{"formula": "Zn(IO3)(OH)", "sg": "Cc, no. 9", "xc": "DFT (r2SCAN)", "remark": "signs depend on the cell's orientation", "second harmonic generation (SHG) coefficient d33 [pm/V]": -3.17, "second harmonic generation (SHG) coefficient d32 [pm/V]": -2.60, "second harmonic generation (SHG) coefficient d31 [pm/V]": -0.97, "second harmonic generation (SHG) coefficient d12 [pm/V]": -0.58, "second harmonic generation (SHG) coefficient d11 [pm/V]": 0.49, "second harmonic generation (SHG) coefficient d13 [pm/V]": 0.44}
{"formula": "Tb2GeB2O8", "sg": "Pbcn", "xc": "DFT (r2SCAN)", "root mean square displacement (RMSD) of Tb along the crystallographic a axis at 298 K [Å]": 0.060, "root-mean-square displacement of terbium atoms along b at 298 K [Å]": 0.063, "Tb c-axis RMS displacement at 298 K [Å]": 0.074, "root mean square displacement (RMSD) of Ge along the crystallographic a axis at 298 K [Å]": 0.057, "root-mean-square displacement of germanium atoms along b at 298 K [Å]": 0.062, "Ge c-axis RMS displacement at 298 K [Å]": 0.066}
{"formula": "indium β-alumina (InAl11O17)", "xc": "hybrid DFT (HSE06)", "ε∞": 3.00, "RI": 1.73, "optical birefringence": 0.016, "below-gap reflectance": 0.072, "electronic contribution to the polarizability [Å³ per formula unit]": 29.6}
{"formula": "BiGaCl4", "sg": "C2/c", "case": "electrons", "xc": "r²SCAN + SOC", "thermopower at 300 K for a doping level of 1e+18 cm⁻³ [μV/K]": -588, "thermopower at 300 K for a doping level of 1e+19 cm⁻³ [μV/K]": -390, "thermopower at 300 K for a doping level of 1e+20 cm⁻³ [μV/K]": -197, "thermopower at 300 K for a doping level of 1e+21 cm⁻³ [μV/K]": -44}
{"formula": "K3CoO2", "sg": "Pnma, no. 62", "xc": "DFT (r2SCAN)", "energy above hull (E_hull) [meV/atom]": 0.0, "cohesive energy (E_coh) [eV per atom]": 3.38, "ρ [g/cm3]": 2.70}
{"formula": "ZnCr2Se2S2", "sg": "F-43m, no. 216", "xc": "DFT (r2SCAN)", "cell volume per atom [A^3/atom]": 19.3}
{"formula": "Sr3SiO5", "sg": "P4/ncc", "case": "at 300 K", "xc": "DFT (r2SCAN)", "lattice component of thermal conductivity (κl) [W/mK]": 1.8, "isotopically pure lattice thermal conductivity [W/mK]": 1.8, "phonon thermal conductivity κph in grains of size 100 nm [W/mK]": 1.6, "phononic thermal diffusivity [mm²/s]": 0.81, "volumetric heat capacity at constant volume [MJ/(m³ K)]": 2.24, "mode-heat-capacity-weighted average anharmonic linewidth as a percentage of frequency": 3.3}
{"formula": "Sc5Pd4Si6", "sg": "Immm, no. 71", "xc": "DFT (r2SCAN)", "square root of the per-axis mean-square displacement (MSD) of Sc at 298 K [Å]": 0.075, "square root of the per-axis mean-square displacement (MSD) of Pd at 298 K [Å]": 0.071, "square root of the per-axis mean-square displacement (MSD) of Si at 298 K [Å]": 0.072}
{"formula": "BaSnO2", "sg": "P21/c", "case": "electrons", "xc": "r²SCAN + SOC", "thermopower at 600 K for a doping level of 1e+18 cm⁻³ [μV/K]": -572, "thermopower at 600 K for a doping level of 1e+19 cm⁻³ [μV/K]": -376, "thermopower at 600 K for a doping level of 1e+20 cm⁻³ [μV/K]": -194, "thermopower at 600 K for a doping level of 1e+21 cm⁻³ [μV/K]": -60}
{"formula": "CdZnTe2", "sg": "Cm, no. 8", "xc": "r²SCAN+rVV10", "average on-site IFC (Cd) [N/m]": 81, "average on-site IFC (Zn) [N/m]": 82, "average on-site IFC (Te) [N/m]": 115}
{"formula": "rutile PtO2", "sg": "P42/mnm, no. 136", "case": "n-type carriers", "xc": "HSE06 + SOC", "highest power factor normalised by the relaxation time at 300 K with a Seebeck coefficient of magnitude no less than 100 microvolts per K [×10¹⁰ W/(m K² s)]": 2.6}
{"formula": "ZnSe", "sg": "R3m", "xc": "DFT (r2SCAN)", "powder d_eff [pm/V]": 13.4, "maximum SHG coefficient d for parallel pump and harmonic polarizations [pm/V]": 25.3, "Miller's rule coefficient Δ [pm/V]": 0.089}